DFT results

At the HSE06 ΔSCF on r2SCAN+rVV10 geometries level, a C atom (in C9H24HfN3; bonded to 3 H and N; C-N 1.47 Å) of reacted Hf(NEtMe)4 (split into C9H24HfN3 (on Al and N) and C3H8N (on Al)) on clean AlN(101̄0) (coverage 0.59 per nm²) (remark: not checked against measurements; other products may be lower) shows a C 1s core-level shift (CLS) vs. C bonded to 3 H and N in gas-phase TEMAH, averaged over 4 such atoms of -0.59 eV.
According to r²SCAN, F on O's site in amorphous In-Zn oxide (In:Zn = 1:2) (remark: a learned potential made the glass; not checked against measurements; some of the neutral vacancies are shallow in r2SCAN, and may ionise in a larger cell) has a standard deviation over sites of the Fermi level, counted upwards from the conduction band minimum, at which the ion takes two electrons and parts into a neutral O vacancy and a distant ion (charge +1) of 0.24 eV.
According to rev-vdW-DF2, the reaction PH* → H* + P* on Si-terminated Mo5Si3(110) (remark: not checked against measurements) has a reaction energy for separately adsorbed reactants and products of -0.66 eV.
At the PBEsol on r2SCAN geometries level, vacancy-assisted platinum migration in Al₂Cu (I4/mcm) (starting from Pt on Al's site and a vacancy of Al, whose lowest pair has Pt moved to Cu's site) (remark: the same calculation in r2SCAN missed its lab check) shows an extrinsic diffusion activation energy (fixed vacancy concentration) of 0.61 eV.
According to rev-vdW-DF2, the band of the symmetric Mo-O stretch of O bonded to Mo and Zr (one mode per cell) at the reacting site after the step O-H* + MoO2Cl2 → O-MoO2Cl* + HCl on (1̄11) facet of monoclinic ZrO₂ hydroxylated to 4.5 bridging OH sites per nm² (1.3 nm² cell) (remark: not checked against measurements; the product may have lower forms) has an IR band intensity per simulation cell (electric field along the surface normal) of 48 km/mol.
According to HSE06, the Ti_Hf–V_O pair in hafnon (HfO₄Si) (charge -2, spin 1, about Cs symmetry, nucleus: Si with 4 O at 1.58 to 1.65 Å, 3.16 Å from the atom with the most spin) has an atomic spin population (Voronoi partitioning) of 0.004 electrons, an atomic s spin population ρ_s (PAW sphere) of 0.001 electrons and a spin-up minus spin-down p occupation in the atom's PAW sphere of 0.002 electrons.
According to GGA-PBEsol, the band of the C-C stretch of CH bonded to two C and Ir (mixed with the bend of CH bonded to two C and Ir; the lower in wavenumber of 2 such; one mode per cell) at the reacting site after the step RuCp2 → Ru(C5H5)* + C5H5* on Ir(111) + 1/4 ML O (fcc hollows, 2×2) (1.0 nm² cell) (remark: the product may have lower forms) has an avg. bond length (stretching bonds) of 1.476 Å.
At the r2SCAN ΔSCF on r2SCAN+rVV10 geometries level, a C atom (bonded to 2 O and C, and to O of the surface) of intact adsorbed acetic acid on hydroxyl-terminated hexagonal La₂O₃(0001) with a surface OH density of 10.0 nm⁻² (coverage 0.83 per nm²) (remark: its lab check passed, but had no case like this; one of several forms of this termination; the surface is metastable, as it has a lower form; at best metastable, as a reacted form is lower; a bond of the surface opens; a little less sure, as it converged slowly) shows a C 1s binding energy (referenced to the vacuum level of the adsorbate-free surface, calibrated to one measured line) of 292.58 eV.